{"formula": "indium-doped ZrO₂ in the polar Pca2_1 phase, In on 6.25% of cation sites with compensating V_O on 1.56% of O sites", "case": "(001) film, +2% biaxial strain, one Zr₃₀In₂O₆₃ SQS", "xc": "r2SCAN+rVV10", "remark": "not checked against measurements", "lattice constant a [Å]": 5.375, "lattice constant b [Å]": 5.170, "lattice constant c [Å]": 5.041}
{"formula": "rock salt Al0.75Sc0.25N with Mg on 18.8% of the cation sites and compensating vacancies on 6.25% of the N sites", "case": "stress-free, one quasi-random Al27Sc12Mg9N45 cell", "xc": "DFT (LDA)", "remark": "not checked against measurements", "lattice constant a [Å]": 4.199}
{"formula": "layered hexagonal (held flat) Al0.75Sc0.25N with Hf on 18.8% of the cation sites and compensating vacancies on 6.25% of the cation sites", "case": "stress-free, one quasi-random Al24Sc12Hf9N48 cell", "xc": "r2SCAN+rVV10", "remark": "not checked against measurements", "lattice constant a [Å]": 3.485, "lattice constant c [Å]": 4.385}
{"formula": "cubic zinc-blende GaN with 33.3% of the cations substituted by Nd", "case": "cell and ions relaxed to zero stress, single Ga₃₂Nd₁₆N₄₈ SQS cell", "xc": "DFT-r2SCAN", "remark": "not checked against measurements", "lattice constant a [Å]": 4.809}
{"formula": "Rh", "sg": "Fm-3m", "measured": "a = 3.8 Å (fcc)", "xc": "RPBE", "lattice constant a [Å]": 3.8538}
{"formula": "rutile TiO₂–HfO₂ with (001) superlattice ordering", "case": "1 and 1 cation planes in turn, stress-free, space group Cmm2, the ideal rutile cell's axes a ≤ b", "xc": "DFT (LDA)", "remark": "not checked against measurements", "lattice constant a [Å]": 4.668, "lattice constant b [Å]": 4.668, "lattice constant c [Å]": 3.095, "volume per formula unit [Å³]": 33.71, "largest deviation of a cell angle from 90° [degrees]": 1.0}
{"formula": "Zn and Hf co-doped wurtzite GaN (16.7% and 16.7% of cation sites, respectively)", "case": "cell and ions relaxed to zero stress, single Ga₃₂Zn₈Hf₈N₄₈ SQS cell", "xc": "DFT-PBEsol", "remark": "not checked against measurements", "lattice constant a [Å]": 3.261, "lattice constant c [Å]": 5.220}
{"formula": "indium-doped HfO₂ in the polar Pca2_1 phase, In on 6.25% of cation sites with compensating V_O on 1.56% of O sites", "case": "(001) film, 0% biaxial strain, one Hf₃₀In₂O₆₃ SQS", "xc": "DFT-r2SCAN", "remark": "not checked against measurements", "lattice constant a [Å]": 5.248, "lattice constant b [Å]": 5.040, "lattice constant c [Å]": 5.077}
{"formula": "ScOsB₂", "sg": "Pnma", "case": "lattice constants ordered as b < a < c", "xc": "DFT-r2SCAN", "lattice constant a [Å]": 5.641, "lattice constant b [Å]": 5.181, "lattice constant c [Å]": 6.164}
{"formula": "cubic zinc-blende GaN with 4.17% of the cations substituted by Yb", "case": "cell and ions relaxed to zero stress, single Ga₄₆Yb₂N₄₈ SQS cell", "xc": "DFT-r2SCAN", "remark": "not checked against measurements", "lattice constant a [Å]": 4.526}
{"formula": "anti-CdI2-type dititanium oxide", "measured": "a = 2.96 Å (anti-CdI2 type, 298 K)", "xc": "RPBE", "lattice constant a [Å]": 2.998, "lattice constant c [Å]": 4.858}
{"formula": "layered hexagonal GaN doped with 16.7 cat% Sc, held flat", "case": "epitaxially strained to the (0001) plane of the wurtzite phase at -1% biaxial strain, single Ga₄₀Sc₈N₄₈ SQS", "xc": "DFT-PBEsol", "remark": "not checked against measurements", "lattice constant a [Å]": 3.206, "lattice constant c [Å]": 5.069}
{"formula": "perovskite SrTiO3 with 4 Ba for Sr in 8 formula units", "case": "one quasi-random cell, stress-free, space group Cc, pseudocubic axes a ≤ b ≤ c", "xc": "DFT-PBEsol", "remark": "not checked against measurements", "lattice constant a [Å]": 3.937, "lattice constant b [Å]": 3.937, "lattice constant c [Å]": 3.948, "volume per formula unit [Å³]": 61.21, "mean bond angle at the anions that join octahedra [degrees]": 173.8, "largest deviation of a cell angle from 90° [degrees]": 0.1}
{"formula": "Ga and Y co-doped wurtzite AlN (12.5% and 12.5% of cation sites, respectively)", "case": "cell and ions relaxed to zero stress, single Al₃₆Ga₆Y₆N₄₈ SQS cell", "xc": "DFT-r2SCAN", "remark": "not checked against measurements", "lattice constant a [Å]": 3.205, "lattice constant c [Å]": 5.097}
{"formula": "L12 LaPb₃", "sg": "Pm3̄m", "measured": "a = 4.903 Å (ordered Cu3Au type)", "xc": "RPBE", "lattice constant a [Å]": 5.038}
{"formula": "Sr and Ti co-doped wurtzite AlN (4.17% and 4.17% of cation sites, respectively)", "case": "cell and ions relaxed to zero stress, single Al₄₄Sr₂Ti₂N₄₈ SQS cell", "xc": "DFT (LDA)", "remark": "not checked against measurements", "lattice constant a [Å]": 3.132, "lattice constant c [Å]": 4.981}
{"formula": "wurtzite GaN with 16.7% Lu on the cation sublattice", "case": "(0001) film, -2% biaxial strain, one Ga₄₀Lu₈N₄₈ SQS", "xc": "DFT-r2SCAN", "remark": "not checked against measurements", "lattice constant a [Å]": 3.207, "lattice constant c [Å]": 5.321}
{"formula": "Be and Si co-doped wurtzite AlN (8.33% and 8.33% of cation sites, respectively)", "case": "cell and ions relaxed to zero stress, single Al₄₀Be₄Si₄N₄₈ SQS cell", "xc": "DFT-HSE06", "remark": "not checked against measurements", "lattice constant a [Å]": 3.072, "lattice constant c [Å]": 4.917}
{"formula": "wurtzite AlN with 33.3% La on the cation sublattice", "case": "cell and ions relaxed to zero stress, single Al₃₂La₁₆N₄₈ SQS cell", "xc": "DFT-HSE06", "remark": "not checked against measurements", "lattice constant a [Å]": 3.383, "lattice constant c [Å]": 5.394}
{"formula": "SrSnO₃ in its perovskite form", "case": "pseudomorphic (110) layer, equibiaxial strain 0%, crystal symmetry P1̄, pseudocubic axis convention a ≤ b", "xc": "DFT-PBEsol", "remark": "not checked against measurements; functionals give different space groups", "lattice constant a [Å]": 4.040, "lattice constant b [Å]": 4.048, "lattice constant c [Å]": 4.044, "volume per formula unit [Å³]": 66.13, "mean bond angle at the anions that join octahedra [degrees]": 155.8, "largest deviation of a cell angle from 90° [degrees]": 0.1}
{"formula": "wurtzite Al₀.₇₅Sc₀.₂₅N with 16.7% Y on the cation sublattice", "case": "cell and ions relaxed to zero stress, single Al₂₈Sc₁₂Y₈N₄₈ SQS cell", "xc": "DFT-PBEsol", "remark": "not checked against measurements", "lattice constant a [Å]": 3.358, "lattice constant c [Å]": 5.026}
{"formula": "cubic rocksalt (B1) GaN with zinc and silicon substituting 25% and 25% of the cations, respectively", "case": "cell and ions relaxed to zero stress, single Ga₂₄Zn₁₂Si₁₂N₄₈ SQS cell", "xc": "r2SCAN+rVV10", "remark": "not checked against measurements", "lattice constant a [Å]": 4.178}
{"formula": "polar Pca2₁ HfO₂ with anion-site N at 3.12% and charge-compensating O vacancies at 1.56% of the O sites", "case": "(111) film, ε_biaxial = +2%, Hf₃₂O₆₁N₂ per cell", "xc": "r2SCAN+rVV10", "remark": "not checked against measurements", "lattice constant a [Å]": 5.285, "lattice constant b [Å]": 5.063, "lattice constant c [Å]": 5.090}
{"formula": "wurtzite AlN with Zn on 8.33% of the cation sites and Ti on 8.33% of the cation sites", "case": "(0001) film at +3% biaxial strain, one quasi-random Al40Zn4Ti4N48 cell", "xc": "DFT-PBEsol", "remark": "not checked against measurements", "lattice constant a [Å]": 3.239, "lattice constant c [Å]": 4.866}